Calculated properties

1. Y6P2As3Sb in C2/m, no. 12: PET-OMat-S (machine-learned potential) shear modulus (Hill average) 46.68 GPa, Young's modulus (Hill average) 115.3 GPa, highest zone-centre vibration of the computed cell 259.4 cm⁻¹, Poisson's ratio (Hill average) 0.234, longitudinal speed of sound in a polycrystal 5.074 km/s, transverse speed of sound in a polycrystal 2.988 km/s
2. ZnPd2Zr3 in P4mm, no. 99, Au replacing Pd (13-fold site), site fraction 1/8: TM density of states within about 0.4 eV of the Fermi level 0.785 states/eV per atom
3. V3PdCu in I4mm, (110) surface, 4.2 Å film: HSE06 (remark: doubtful: it includes the strain energy of another functional's geometry) surface energy 2.09 J/m²
4. Y2Hf2N3 in C2/m, (001) surface, 10.9 Å film: HSE06 (remark: doubtful: it includes the strain energy of another functional's geometry) surface energy 1.78 J/m²
5. MnMg2I6 in P-31m, no. 162, two-dimensional (2D) nanosheet, number of layers: 1: r2SCAN+rVV10 mean distance to the nearest neighbour 2.909 Å, height between the outermost atoms 3.332 Å, lattice constant a 7.177 Å
6. NaO3Cl in P2_13, no. 198: PBEsol calculated smallest direct gap 5.598 eV
7. ReZrS4 in C2/m, no. 12, two-dimensional (2D) nanosheet, 3L: r2SCAN (remark: doubtful: the cells may differ in a second way, such as a distortion that only some of them made, so their differences needn't come from the stated change) calculated band gap 0.00 eV
8. FePdNi6 in P-6m2: PBEsol density of states within about 0.4 eV of the Fermi level 1.216 states/eV per atom, spin polarisation near the Fermi level -62.93 %, largest spin moment on one atom 2.907 μB
9. LiZnPO4 in I-4: MACE-MPA-0 (machine-learned potential) shear modulus (Hill average) 29.65 GPa, Young's modulus (Hill average) 76.81 GPa, elastic constant C11 94.53 GPa, elastic constant C12 38.73 GPa, elastic constant C13 53.05 GPa, elastic constant C33 84.00 GPa
10. NiGeO3 in R-3, (11-20) surface, 4.9 Å film: r2SCAN largest spin moment on one atom 1.645 μB
11. PdNbTi2 in P4/mmm, no. 123, (110) surface, 4.5-Å-thick slab: r2SCAN surface energy 2.05 J/m²
12. Pt2Hf in I4/mmm, no. 139, (100) surface, 8.6-Å-thick slab: r2SCAN mean distance to the nearest neighbour 2.711 Å, distance between the film's outermost nuclei 6.667 Å, shortest distance between two atoms 2.629 Å
13. GeSi2 in Pmna, no. 53, (001) surface, H-terminated 11.0 Å slab: r2SCAN electron affinity 3.70 eV
14. Ru2BaGe2 in Fddd, no. 70: r2SCAN density of states within about 0.4 eV of the Fermi level 0.310 states/eV per atom
15. LiSnS2 in R-3m, (11-20) surface, 9.4 Å film: rVV10 work function 4.71 eV
16. ordered Mg0.125Cd0.125Zn0.75O in P3m1, no. 156, neutral antisite Cd on the Zn sublattice (site 2 of 2), 32-atom supercell: r2SCAN mean outward shift of the defect site's first shell of neighbours 0.169 Å, largest shift of a host atom 0.210 Å